DFT results

GGA-PBE gives the (110) surface of Hf3CN2 (space group I4/mmm) (4.6 Å film) an average DOS within approximately ±0.2 eV of the Fermi level of 0.455 states/eV per atom.

r2SCAN meta-GGA predicts that the (10-10) surface plane of trigonal Au5CuSn6 (space group P-3m1, No. 164) (11.2 Å slab) has an average DOS within approximately ±0.2 eV of the Fermi level of 0.469 states/eV per atom.

r2SCAN meta-GGA gives the (11-20) surface plane of hexagonal LaNiSnH2 (space group P63/mmc, No. 194) (4.4 Å slab) an average DOS within approximately ±0.2 eV of the Fermi level of 0.596 states/eV per atom.

GGA-PBEsol predicts that cubic elemental silver (space group Fm-3m, No. 225) has an average DOS within approximately ±0.2 eV of the Fermi level of 0.275 states/eV per atom and an average Fermi velocity of 13.85 10⁵ m/s.

GGA-PBE predicts that a (111) film of Al (about 12 Å thick, with In for the outermost Al) has an average DOS within approximately ±0.2 eV of the Fermi level of 0.470 states/eV per atom.

DFT-LDA gives the (001) surface of Ta2NbGe6 (space group C222) (20.4 Å film) an average DOS within approximately ±0.2 eV of the Fermi level of 0.572 states/eV per atom.

r²SCAN+rVV10 gives the (110) surface plane of cubic NiMg (space group Pm-3m, No. 221) (8.5 Å slab) an average DOS within approximately ±0.2 eV of the Fermi level of 0.477 states/eV per atom.

GGA-PBE gives the (110) surface of IrWO5 (space group Amm2) (5.5 Å film) an average DOS within approximately ±0.2 eV of the Fermi level of 0.640 states/eV per atom.

GGA-PBEsol predicts that a film, in (100) orientation, of titanium monosilicide (≈13-Å-thick layer) has an average DOS within approximately ±0.2 eV of the Fermi level of 0.531 states/eV per atom.

r²SCAN+rVV10 gives tetragonal SrPd2BiP (space group I4mm, No. 107) an average DOS within approximately ±0.2 eV of the Fermi level of 0.422 states/eV per atom.

GGA-PBEsol predicts that the (11-20) surface of TiTaRu4Al2 (space group R-3m) (10.7 Å film) has an average DOS within approximately ±0.2 eV of the Fermi level of 0.419 states/eV per atom.

DFT-LDA predicts that tetragonal SnBi (space group I-4m2, No. 119) has an average DOS within approximately ±0.2 eV of the Fermi level of 0.499 states/eV per atom and an average Fermi velocity of 11.31 10⁵ m/s.

PBE+D3(BJ) predicts that the (101) surface plane of tetragonal BaCu2As2 (space group I4/mmm, No. 139) (7.9 Å slab) has an average DOS within approximately ±0.2 eV of the Fermi level of 0.453 states/eV per atom.

GGA-PBEsol gives the (001) surface of beta-ZrSi (space group Cmcm) (9.4 Å film) (remark: doubtful) an average DOS within approximately ±0.2 eV of the Fermi level of 0.327 states/eV per atom.

GGA-PBE gives the (10-10) surface of NiAs-type CrTe (space group P63/mmc) (3.5 Å film) an average DOS within approximately ±0.2 eV of the Fermi level of 0.341 states/eV per atom, a degree of spin polarisation around EF of 79.61 % and a maximum site-projected spin moment of 3.793 μ_B.

GGA-PBEsol gives a (110) film of CoPt (about 11 Å thick) an average DOS within approximately ±0.2 eV of the Fermi level of 1.280 states/eV per atom and a maximum site-projected spin moment of 1.994 μ_B.

WC predicts that the (100) surface of WMo2 (space group Fmmm) (7.8 Å film) has an average DOS within approximately ±0.2 eV of the Fermi level of 1.031 states/eV per atom.

GGA-PBE gives the (100) surface plane of tetragonal Nb4CN2 (space group I-4m2, No. 119) (4.4 Å slab) an average DOS within approximately ±0.2 eV of the Fermi level of 0.588 states/eV per atom.

DFT-LDA predicts that monoclinic Ni3Ga2Sn2 (space group C2/m, No. 12) has an average DOS within approximately ±0.2 eV of the Fermi level of 0.346 states/eV per atom.

GGA-PBEsol predicts that a (001) film of CuAsS (about 11 Å thick, with Bi for the outermost As) has an average DOS within approximately ±0.2 eV of the Fermi level of 0.387 states/eV per atom.

DFT-LDA predicts that hexagonal AgIn (space group P-6m2, No. 187) has an average DOS within approximately ±0.2 eV of the Fermi level of 0.265 states/eV per atom and an average Fermi velocity of 11.69 10⁵ m/s.

GGA-PBEsol predicts that tetragonal RbFe2Bi2 (space group I4/mmm, No. 139) has an average DOS within approximately ±0.2 eV of the Fermi level of 0.472 states/eV per atom, a degree of spin polarisation around EF of 10.88 % and a maximum site-projected spin moment of 2.252 μ_B.

r²SCAN+rVV10 gives orthorhombic WMoSi4 (space group Cmmm, No. 65) (remark: doubtful) an average DOS within approximately ±0.2 eV of the Fermi level of 0.070 states/eV per atom.

PBE+D3 gives a sheet of TlGaSeTe (space group P-3m1) (3 layers) an average DOS within approximately ±0.2 eV of the Fermi level of 0.124 states/eV per atom.